Computed values

Sc2TiZnC (space group P4/mmm) was studied in TASK, where its electronic density of states near the Fermi level (within about 0.2 eV) equals 0.573 states/eV per atom.

MgS (magnesium monosulfide) (space group F-43m, cubic) was studied in GGA-PBEsol, where its mass per unit volume equals 2.077 g/cm3, its average nearest-neighbour interatomic distance equals 2.446 Å, its a equals 5.649 Å and its average of the 4 shortest interatomic distances from the Mg site equals 2.446 Å. Experimentally, it has a = 5.62 Å (zincblende). Experimentally, MgS (NaCl type, Fm-3m) has a density of 2.66 g/cm³.

LiC (space group Immm) was studied in RPA@r2SCAN, where its E_form equals -0.16 eV per atom. In the lab, it shows a formation enthalpy of -59 kJ/mol for Li2C2.

Within mTASK, Ge3Pb5 (space group R3m, rhombohedral) is found to have an electronic density of states near the Fermi level (within about 0.2 eV) of 0.175 states/eV per atom.

Tl3In2Cl2Br3 (space group Cm) was studied in optB88-vdW (remark: doubtful), where its effective mass of electrons equals 0.32 mₑ.

Within HSE, Sn6Se2Te3S (space group C2, monoclinic) (remark: doubtful: the cell isn't fully relaxed) is found to have an E_form of -0.31 eV per atom.

Ta5Co (space group P4/mmm) was studied in r²SCAN, where its electronic density of states near the Fermi level (within about 0.4 eV) equals 0.966 states/eV per atom and its maximum phonon frequency at Γ (simulation cell) equals 206.4 cm⁻¹.

Within LDA, ZnSn2CdO4 (space group Pm, monoclinic) is found to have a bulk modulus K of 69 GPa.

double perovskite LuLiCs2Cl6 was studied in GGA-PBEsol, where its cell volume per atom equals 27.2 Å3/atom.

Ba2AlTaO6 (barium aluminum tantalate) (space group Fm-3m, cubic) was studied in SCAN+rVV10, where its E_form equals -3.42 eV per atom.

Within r²SCAN, antiperovskite La3InO (space group Pm-3m) (at 0.5 GPa) is found to have a lowest zone-center optical phonon frequency (negative if imaginary) of 87.85 cm⁻¹.

Within GGA-PBEsol, ZnCd2MgSe4 (space group R3m, rhombohedral) is found to have an E_form of -0.74 eV per atom.

Within r²SCAN, Cu4NiCa (space group P-6m2, hexagonal) is found to have an E_form of -0.12 eV per atom.

Within GGA-PBEsol, GaInSe2 (space group R3m, rhombohedral) (remark: doubtful: differences from other cells or methods may come from unequal k-meshes, smearings or other settings) is found to have a mean linear thermal expansivity at 300 K of 22.17 10⁻⁶/K and an average Grüneisen parameter at 300 K of 1.937.

Within LDA, HgMg5O6 (space group P-3m1, trigonal) is found to have a calculated minimum direct band gap of 1.351 eV.

SnIr2Sc3 (space group P4/mmm, tetragonal) was studied in LDA, where its electronic density of states near the Fermi level (within about 0.4 eV) equals 0.464 states/eV per atom.

Within r²SCAN, Cu5Ge (space group R32, rhombohedral) (+1.6% biaxial strain parallel to (0001)) is found to have a strain along the (0001) plane normal of -1.221 %.

Within MS-B86bl, Au2B (space group P63/mmc, hexagonal) is found to have an E_form of 0.44 eV per atom.

S (elemental sulfur) (space group Cmme, orthorhombic) (at 4 GPa) was studied in HSE06+D3, where its calculated VBM–CBM gap equals 1.29 eV. As measured, S (Fddd) at ambient pressure has a band gap of 2.65 eV (direct).

Within r²SCAN, GaAlSb2O8 (space group P2, monoclinic) (+1% biaxial strain parallel to (001)) is found to have a strain energy Es of 2.465 meV per atom and a mean in-plane normal stress in the tension-positive convention of 3.776 GPa.

Cd4Mg2TeSSe4 (space group C2/m, monoclinic) (-2.25% biaxial strain parallel to (001)) was studied in N12, where its lowest zone-center optical phonon frequency (negative if imaginary) equals -44.14 cm⁻¹.

Mo2Ta2Nb3 (space group R-3m, rhombohedral) was studied in GGA-PBEsol (remark: without LO-TO splitting), where its highest-frequency Γ mode without LO–TO splitting equals 231 cm⁻¹.

Cd4RbP2Sb (space group R-3m, rhombohedral) was studied in HSE (remark: doubtful: the gap is so narrow that the bands may be inverted), where its effective mass of electrons equals 0.07 mₑ.

Zn5Ti (space group Cmmm, orthorhombic) was studied in r2SCAN+SOC, where its cell volume per atom equals 14.4 Å3/atom.